## A15 Mo$_3$Pt in Pm$\bar{3}$n, neutral Mo vacancy (V$_{Mo}$), platinum-rich, 32 atoms/cell
DFT (PBEsol) results
energy of formation: 2.41 eV

## barium aluminum tantalate in Fm$\bar{3}$m, neutral Ta vacancy (V$_{Ta}$), 40-atom cell, μ$_i$ = μ$_i$(pure element)
MACE-MPA-0+D3(BJ) (machine-learned potential) results
energy of formation: 16.43 eV

## SnGeSi4 in Imm2, neutral Si vacancy (next to 2 Ge and 2 Si), 30-atom cell, from the pure elements
DFT (r2SCAN) results
remark: doubtful: it includes the strain energy of another functional's geometry
energy of formation: 3.50 eV

## β-lutetium disilicate, neutral native O interstitial (O$_{i}$), 33-atom cell, μ$_i$ = μ$_i$(pure element)
PBE+D3(BJ) results
remark: doubtful: it includes the strain energy of another functional's geometry
energy of formation: 1.56 eV

## Hf$_2$ZrTiO$_8$ in P2, neutral Ti-on-Hf antisite (Ti$_{Hf}$) (site 2 of 2), 36-atom cell, μ$_i$ = μ$_i$(pure element)
DFT (PBEsol) results
remark: doubtful
energy of formation: 1.68 eV

## cubic Na3SbSe4 in I-43m, neutral Se vacancy, 32-atom cell, from the pure elements
DFT (r2SCAN) results
remark: doubtful: it includes the strain energy of another functional's geometry
energy of formation: 0.57 eV

## ScGaGeSiO$_7$ in P1, neutral O vacancy (V$_{O}$) (site 5 of 7), 33-atom cell, μ$_i$ = μ$_i$(pure element)
DFT (r2SCAN) results
energy of formation: 3.92 eV

## RuCuAl$_4$ in I422, neutral Ru-on-Cu antisite (Ru$_{Cu}$), 24-atom cell, μ$_i$ = μ$_i$(pure element)
DFT (PBEsol) results
energy of formation: -0.15 eV

## ordered GaTe$_{0.5}$Se$_{0.5}$ in P$\bar{6}$m2, neutral Ga-on-Te antisite (Ga$_{Te}$), 32-atom cell, μ$_i$ = μ$_i$(pure element)
PET-OMat-S (machine-learned potential) results
remark: doubtful: it includes the strain energy of another functional's geometry
energy of formation: 1.93 eV

## PbSb2O6-type strontium metaantimonate in P$\bar{3}$1m, neutral Sb vacancy (V$_{Sb}$), 27-atom cell, μ$_i$ = μ$_i$(pure element)
MACE-MPA-0 (machine-learned potential) results
energy of formation: 13.43 eV

## Pb$_5$Sn$_3$Se$_8$ in P2/m, neutral Se vacancy (V$_{Se}$) (site 3 of 5), 32-atom cell, μ$_i$ = μ$_i$(pure element)
DFT (PBE) results
remark: doubtful: it includes the strain energy of another functional's geometry
energy of formation: 1.99 eV

## ThCr2Si2-type LaPd$_2$As$_2$, neutral Pd vacancy (V$_{Pd}$), 25-atom cell, μ$_i$ = μ$_i$(pure element)
DFT (PBEsol) results
remark: doubtful: it includes the strain energy of another functional's geometry
energy of formation: 0.72 eV